DFT results

At the DFT-r2SCAN level, the point defect V_Pd^0 in PdZn3 (space group I4/mmm, no. 139) (36-atom supercell) shows a mean outward NN displacement Δr around the defect of -0.033 Å and a largest displacement of a host atom of 0.191 Å.
At the DFT-r2SCAN level, the point defect V_K^0 (next to 4 F and 2 H) in K3H2F (space group I4/mmm, no. 139) (30-atom supercell) shows a mean outward NN displacement Δr around the defect of 0.261 Å and a largest displacement of a host atom of 0.287 Å.
According to DFT-r2SCAN, the point defect V_Mg^0 in Ca4Mg (space group Cc, no. 9) (30-atom supercell) has a mean outward NN displacement Δr around the defect of -0.085 Å and a largest displacement of a host atom of 0.332 Å.
According to DFT-r2SCAN, the point defect Nb_Mn^0 in NbMnRu2 (space group P4/mmm, no. 123) (32-atom supercell) has a mean outward NN displacement Δr around the defect of -0.009 Å and a largest displacement of a host atom of 0.082 Å.
At the rVV10 level, the point defect Vac_Se^0 (next to 2 Mo and 1 V) in WMo2VSe8 (space group Pmm2, no. 25) (24-atom supercell) shows a mean outward NN displacement Δr around the defect of 0.023 Å and a largest displacement of a host atom of 0.107 Å.
At the DFT-PBEsol level, neutral copper on the boron site (site 2 of 4) in CuLi6B4O10 (space group P1, #1) (42 atoms/cell) shows a mean outward NN displacement Δr around the defect of 0.312 Å and a largest displacement of a host atom of 0.704 Å.
At the DFT-r2SCAN level, the point defect Sb_Te^0 (site 1 of 2) in Y6Si2SbTe3 (space group P-1, no. 2) (36-atom supercell) shows a mean outward NN displacement Δr around the defect of -0.050 Å and a largest displacement of a host atom of 0.058 Å.
At the DFT-r2SCAN level, a neutral Al vacancy (site 1 of 2) in Ga2Al2BAs5 (space group Cm) (30-atom cell) shows a mean outward NN displacement Δr around the defect of -0.158 Å and a largest displacement of a host atom of 0.291 Å.
According to DFT-r2SCAN, a neutral Ni-on-Ti antisite in TiNi3Si4 (space group Pm) (32-atom cell) has a mean outward NN displacement Δr around the defect of -0.042 Å and a largest displacement of a host atom of 0.206 Å.
At the DFT-r2SCAN level, the point defect V_S^0 (site 6 of 6) in Hg5ZnS6 (space group P3m1, no. 156) (36-atom supercell) shows a mean outward NN displacement Δr around the defect of -0.153 Å and a largest displacement of a host atom of 1.158 Å.
According to DFT-r2SCAN, the point defect V_W^0 in SrW4O12 (space group Im-3m, no. 229) (34-atom supercell) has a mean outward NN displacement Δr around the defect of 0.116 Å and a largest displacement of a host atom of 0.353 Å.
At the DFT-r2SCAN level, the point defect V_Zn^0 (site 4 of 5) in CdZn5S6 (space group Cm, no. 8) (24-atom supercell) shows a mean outward NN displacement Δr around the defect of 0.065 Å and a largest displacement of a host atom of 0.126 Å.
According to DFT-PBEsol, a neutral Si-on-Ni antisite in SmNi2Si2 (space group I4/mmm) (25-atom cell) has a mean outward NN displacement Δr around the defect of 0.121 Å and a largest displacement of a host atom of 0.122 Å.
According to DFT-r2SCAN, the point defect V_Al^0 (site 2 of 2) in ordered Ga0.4Al0.6As (space group C2, no. 5) (40-atom supercell) has a mean outward NN displacement Δr around the defect of -0.069 Å and a largest displacement of a host atom of 0.074 Å.
According to DFT-r2SCAN, the point defect V_Pd^0 (11-fold site) in TiPd5Si (space group P4/mmm, no. 123) (28-atom supercell) has a mean outward NN displacement Δr around the defect of -0.042 Å and a largest displacement of a host atom of 0.085 Å.
At the DFT-r2SCAN level, the point defect V_Sr^0 (next to 6 Au and 6 Ga) in Sr3Mg2Au4Ga2 (space group P-3m1, no. 164) (44-atom supercell) shows a mean outward NN displacement Δr around the defect of -0.009 Å and a largest displacement of a host atom of 0.110 Å.